[HSE06 (relaxed in HSE06)] water molecule taken up intact or as two OH groups by an amorphous oxide of indium, gallium and zinc in the atomic ratio 1:1:4, at a site beside a void where it rests at charge 0 as two hydroxyls, with O bonded to Zn at 2.06 Å, Zn at 2.14 Å, In at 2.20 Å, and O bonded to Zn at 2.06 Å, In at 2.20 Å (remark: a learned potential made the glass; not checked against measurements, and a related check on crystals missed; one site in one model): ΔE(molecule → 2 OH) = -1.91 eV
[r2SCAN meta-GGA] one added water molecule (whole or as two hydroxyls) in amorphous Ga-Zn oxide (Ga:Zn = 1:5), at a site beside a void where it rests at charge 0 as two hydroxyls, with O bonded to Zn at 2.02 Å, Zn at 2.03 Å, Zn at 2.22 Å, and O bonded to Zn at 1.99 Å, Zn at 2.03 Å, Zn at 2.08 Å (remark: a learned potential made the glass; not checked against measurements, and a related check on crystals missed; one site in one model; includes a lasting rearrangement of the glass): ΔE(molecule → 2 OH) = -0.78 eV
[r2SCAN meta-GGA] one added water molecule (whole or as two hydroxyls) in amorphous In-Ga-Zn oxide (In:Ga:Zn = 1:2:1), at a site beside a void where it rests at charge 0 as two hydroxyls, with O bonded to Ga at 1.88 Å, Ga at 1.90 Å, and O bonded to Ga at 1.98 Å, Ga at 2.00 Å (remark: a learned potential made the glass; not checked against measurements, and a related check on crystals missed; one site in one model): ΔE(molecule → 2 OH) = -0.57 eV
[r2SCAN meta-GGA] H2O impurity (one molecule, intact or as two OH) in amorphous InGaZnO₄ from a 3 K/ps quench, at a site beside a void where it rests at charge 0 as two hydroxyls, with O bonded to Ga at 1.91 Å, Zn at 2.01 Å, Zn at 2.09 Å, and O bonded to Ga at 2.01 Å, In at 2.26 Å (remark: a learned potential made the glass; not checked against measurements, and a related check on crystals missed; one site in one model): ΔE(molecule → 2 OH) = -1.22 eV
[r2SCAN meta-GGA] one added water molecule (whole or as two hydroxyls) in amorphous Ga-Zn oxide (Ga:Zn = 2:1), at a site beside a void where it rests at charge 0 as two hydroxyls, with O bonded to Zn at 1.99 Å, Zn at 2.00 Å, Zn at 2.18 Å, and O bonded to Zn at 2.01 Å, Zn at 2.04 Å, Ga at 2.12 Å (remark: a learned potential made the glass; not checked against measurements, and a related check on crystals missed; one site in one model): ΔE(molecule → 2 OH) = -0.92 eV
[r2SCAN meta-GGA] one added water molecule (whole or as two hydroxyls) in amorphous Ga-Zn oxide (Ga:Zn = 1:1), at a site beside a void where it rests at charge 0 as two hydroxyls, with O bonded to Ga at 1.85 Å, Zn at 1.99 Å, Zn at 2.49 Å, and O bonded to Ga at 1.98 Å, Zn at 2.01 Å, Zn at 2.09 Å (remark: a learned potential made the glass; not checked against measurements, and a related check on crystals missed; one site in one model; includes a lasting rearrangement of the glass): ΔE(molecule → 2 OH) = -0.19 eV
[HSE06 hybrid DFT] one added water molecule (whole or as two hydroxyls) in amorphous In-Ga oxide (In:Ga = 1:2), averaged over sites neighbouring voids (remark: a learned potential made the glass; not checked against measurements, and a related check on crystals missed): ΔE(molecule → 2 OH) = -0.79 eV
[HISS] water molecule taken up intact or as two OH groups by an amorphous oxide of indium, gallium and zinc in the atomic ratio 2:1:2, at a site beside a void where it rests at charge 0 as two hydroxyls, with O bonded to In at 2.11 Å, In at 2.22 Å, and O bonded to Ga at 1.85 Å, In at 2.16 Å (remark: a learned potential made the glass; not checked against measurements, and a related check on crystals missed; one site in one model): ΔE(molecule → 2 OH) = -0.42 eV
[HSE06 (relaxed in HSE06)] one added water molecule (whole or as two hydroxyls) in amorphous In-Ga oxide (In:Ga = 1:1), at a site beside a void where it rests at charge 0 as two hydroxyls, with O bonded to Ga at 1.86 Å, In at 2.05 Å, and O bonded to In at 2.12 Å, In at 2.17 Å (remark: a learned potential made the glass; not checked against measurements, and a related check on crystals missed; one site in one model; includes a lasting rearrangement of the glass): ΔE(molecule → 2 OH) = -0.56 eV
[HISS] one added water molecule (whole or as two hydroxyls) in amorphous In-Ga-Zn oxide (In:Ga:Zn = 1:3:2), at a site beside a void where it rests at charge 0 as two hydroxyls, with O bonded to Ga at 1.81 Å, Zn at 1.97 Å, and O bonded to Ga at 1.91 Å, Ga at 2.05 Å, Zn at 2.24 Å (remark: a learned potential made the glass; not checked against measurements, and a related check on crystals missed; one site in one model): ΔE(molecule → 2 OH) = -0.22 eV
[r2SCAN meta-GGA] water molecule taken up intact or as two OH groups by an amorphous oxide of indium, gallium and zinc in the atomic ratio 10:1:1, at a site beside a void where it rests at charge 0 as two hydroxyls, with O bonded to Zn at 2.11 Å, In at 2.16 Å, In at 2.26 Å, and O bonded to Zn at 2.10 Å, In at 2.14 Å, In at 2.39 Å (remark: a learned potential made the glass; not checked against measurements, and a related check on crystals missed; one site in one model; includes a lasting rearrangement of the glass): ΔE(molecule → 2 OH) = -1.04 eV
[HSE06 (relaxed in HSE06)] one added water molecule (whole or as two hydroxyls) in amorphous In-Zn oxide (In:Zn = 1:1), mean over sites beside voids (remark: a learned potential made the glass; not checked against measurements, and a related check on crystals missed): ΔE(molecule → 2 OH) = -0.65 eV
[DD-PBE0] one added water molecule (whole or as two hydroxyls) in amorphous In-Ga-Zn oxide (In:Ga:Zn = 3:1:2), at a site beside a void where it rests at charge 0 as two hydroxyls, with O bonded to Ga at 2.10 Å, In at 2.31 Å, In at 2.42 Å, and O bonded to Ga at 1.93 Å, In at 2.12 Å, Zn at 2.40 Å (remark: a learned potential made the glass; not checked against measurements, and a related check on crystals missed; one site in one model; includes a lasting rearrangement of the glass): ΔE(molecule → 2 OH) = -0.81 eV
[r2SCAN meta-GGA] water molecule taken up intact or as two OH groups by an amorphous oxide of indium, gallium and zinc in the atomic ratio 2:1:1, at a site beside a void where it rests at charge 0 as two hydroxyls, with O bonded to In at 2.15 Å, In at 2.18 Å, In at 2.45 Å, and O bonded to Zn at 1.95 Å, In at 2.11 Å (remark: a learned potential made the glass; not checked against measurements, and a related check on crystals missed; one site in one model): ΔE(molecule → 2 OH) = -0.40 eV
[HSE06 hybrid DFT] one added water molecule (whole or as two hydroxyls) in amorphous In-Ga oxide (In:Ga = 1:5), at a site beside a void where it rests at charge 0 as two hydroxyls, with O bonded to Ga at 1.92 Å, Ga at 2.02 Å, and O bonded to In at 2.18 Å, In at 2.21 Å (remark: a learned potential made the glass; not checked against measurements, and a related check on crystals missed; one site in one model): ΔE(molecule → 2 OH) = -0.88 eV
[HSE06 hybrid DFT] one added water molecule (whole or as two hydroxyls) in amorphous In-Ga oxide (In:Ga = 3:1), at a site beside a void where it rests at charge 0 as two hydroxyls, with O bonded to In at 2.08 Å, In at 2.18 Å, and O bonded to Ga at 2.02 Å, In at 2.11 Å (remark: a learned potential made the glass; not checked against measurements, and a related check on crystals missed; one site in one model): ΔE(molecule → 2 OH) = -0.38 eV